Calculated properties

formula & space group & functional & result \\
\hline
tetragonal Cs$_2$V$_4$O$_9$ & I$\bar{4}$2d & r2SCAN+U & largest spin moment within a sphere 0.68 μB \\
monoclinic Sr$_2$NpHfO$_6$ & C2/m & r2SCAN+U & largest spin moment within a sphere 2.60 μB \\
MnCoPt2 & P4/mmm & r2SCAN & largest spin moment within a sphere 3.94 μB \\
tetragonal CePtSi & I4$_1$md & r2SCAN & largest spin moment within a sphere 0.86 μB; best other order less best altermagnet -22 meV per magnetic atom \\
Cs2Ac2NpSe6 & C2/m & r2SCAN+rVV10 & largest spin moment within a sphere 3.07 μB \\
hexagonal URuSn & P$\bar{6}$2m & r2SCAN & largest spin moment within a sphere 2.00 μB \\
Na2CoTeO6 & Cc & r2SCAN+U & largest spin moment within a sphere 0.96 μB; best other order less best altermagnet -0.4 meV per magnetic atom \\
triclinic Fe(CO$_3$)(SO$_4$) & P$\bar{1}$ & r2SCAN+U+rVV10 & largest spin moment within a sphere 3.92 μB \\